Calculated properties

compound; symmetry; theory; remark; highest zone-center phonon frequency [cm⁻¹]
CaAuBi₂; P4/nmm; PET-MAD-S 1.6 (machine-learned potential); without LO-TO splitting; 157
Pd₃Se; Cmcm; PET-OMat-S (machine-learned potential); without LO-TO splitting; 247
In4GaPSb4; Cm; PET-OMat-S+D3(BJ) (machine-learned potential); without LO-TO splitting; 294
Pt₈Al; I4/mmm; PET-OMat-S (machine-learned potential); without LO-TO splitting; 220
ScRuNiSi₂; I-4m2; DFT-PBEsol; without LO-TO splitting; 504
Ta4FeCo; I422; DFT-PBEsol; without LO-TO splitting; 314
BaMg₂Au; R3m; PET-OMAD-S (machine-learned potential); without LO-TO splitting; 266
V7Pt; I4/mmm; MACE-MPA-0 (machine-learned potential); without LO-TO splitting; 272
Mg₄ZnSe₅; I-4m2; DFT-PBEsol; without LO-TO splitting; 335
Ti₂WB₂; P4/mbm; DFT-PBEsol; without LO-TO splitting; 675
CoPt₅; P-62m; PET-OMat-S (machine-learned potential); without LO-TO splitting; 179
Tl₅Br₄I; I4/mmm; DFT-PBEsol; without LO-TO splitting; 99
Mn₂Fe₅; P-1; DFT-PBEsol; without LO-TO splitting; 338
Ti₄TaRu₃Al₂; P4mm; DFT-PBEsol; without LO-TO splitting; 340
Co₂PtNi; I4/mmm; PET-OMat-S (machine-learned potential); without LO-TO splitting; 241
FeCo₄; P-3m1; EAM (force field); without LO-TO splitting; 315
ScHfAu₄; C2/m; DFT-PBEsol; without LO-TO splitting; 238
GaAl4N5; Immm; DFT-PBEsol; without LO-TO splitting; 770
WMo₂CrN₄; P-6m2; PET-OMat-S (machine-learned potential); without LO-TO splitting; 618
Ti₂Al₃; P4/m; PET-OMat-S (machine-learned potential); without LO-TO splitting; 333
TaAsTe; Immm; DFT-PBEsol; without LO-TO splitting; 265
InBi₃Te₄; I4/mmm; DFT-PBEsol; without LO-TO splitting; 102
Ba₂SrCa; P4mm; DFT-PBEsol; without LO-TO splitting; 127
Hf5SSe9; Cm; PET-OMat-S+D3(BJ) (machine-learned potential); without LO-TO splitting; 291